Calculated properties

r2SCAN+rVV10 run on monoclinic LaAl3Te6 (Cc) finished: density = 4.89 g/cm³, cohesive energy = 3.88 eV/atom